Mg-Y-Sc compound Mg$_{2}$Y$_{3}$Sc (P4/mmm, no. 123), uniaxial [100] strain of -3% | PET-OMAD-S (machine-learned potential) | atomic volume 26.8 Å3/atom
In$_{2}$Al$_{3}$GaAs$_{4}$P$_{2}$ (Cm, no. 8), at a pressure of 1 GPa | DFT (LDA) | atomic volume 22.8 Å3/atom
AgCuSb (F-43m) | BEEF-vdW | atomic volume 20.7 Å3/atom
Rh2CoAl4 (R-3m) | rev-vdW-DF2 | atomic volume 14.2 Å3/atom
Ag$_{4}$Cd$_{2}$Si$_{2}$SeS$_{7}$ (Pm, no. 6) | DFT-r2SCAN | atomic volume 22.6 Å3/atom
GaBAsSb (Pmm2), at 6 GPa | OFR2 | atomic volume 19.1 Å3/atom
copper zinc bromide (Cu$_{2}$ZnBr$_{4}$) (P$\bar{4}$2m, no. 111), at a pressure of 4.5 GPa | DFT-HSE06 | atomic volume 23.0 Å3/atom
InAl$_{4}$SbAs$_{4}$ (R3m, no. 160) | PET-OMAD-S (machine-learned potential) | atomic volume 25.1 Å3/atom
Sc-Pt-Zn compound ScPt$_{2}$Zn$_{3}$ (P6/mmm, no. 191), (0001) in-plane biaxial strain of -0.5% | DFT-HSE06 | atomic volume 16.2 Å3/atom
Hf-Ti-Mo compound HfTi$_{2}$Mo (Immm, no. 71) | DFT-PBEsol | atomic volume 17.3 Å3/atom
TiTaInC (P-6m2) | DFT-HSE06 | atomic volume 15.0 Å3/atom
MgCd2BeSe4 (Pm) | DFT-PBEsol | atomic volume 24.5 Å3/atom
barium thallium indium phosphide (Ba$_{4}$Tl$_{3}$InP$_{4}$) (Cm, no. 8) | DFT-PBEsol | atomic volume 30.8 Å3/atom
barium magnesium gallium silicide (BaMg$_{4}$Ga$_{2}$Si) (P4/mmm, no. 123) | SCAN+rVV10 | atomic volume 23.5 Å3/atom
Ca-In-Bi compound CaInBi$_{2}$ (C2/m, no. 12) | DFT-PBEsol | atomic volume 28.4 Å3/atom
Mg-Rh-Al compound MgRh$_{2}$Al (Fm$\bar{3}$m, no. 225) | N12 | atomic volume 13.7 Å3/atom
Sr2BeN2 (I4/mmm) | revTPSS | atomic volume 17.3 Å3/atom
ordered Sc$_{0.5}$Al$_{0.5}$N (I4$_{1}$/amd, no. 141), (110) in-plane biaxial strain of -4.5% | DFT-r2SCAN | atomic volume 9.4 Å3/atom
Mg4RhAg (P4/mmm) | MS-B86bl | atomic volume 18.4 Å3/atom
Hg$_{2}$Zn$_{3}$Se$_{4}$Te (R3m, no. 160), (0001) in-plane biaxial strain of -1% | Hartree-Fock | atomic volume 28.6 Å3/atom
CaCo$_{2}$SiP (I4mm, no. 107) | BEEF-vdW | atomic volume 14.5 Å3/atom
N$_{2}$SeS$_{2}$O$_{2}$ (C2/c, no. 15), at a pressure of 1 GPa | PET-OMat-S+D3(BJ) (machine-learned potential) | atomic volume 15.8 Å3/atom
rubidium sodium phosphide (RbNa$_{2}$P) (Fm$\bar{3}$m, no. 225) | DFT (LDA) | atomic volume 23.1 Å3/atom
lithium manganese tin selenide (Li$_{2}$MnSnSe$_{4}$) (I$\bar{4}$, no. 82), (001) in-plane biaxial strain of +1.5% | DFT-r2SCAN | atomic volume 25.8 Å3/atom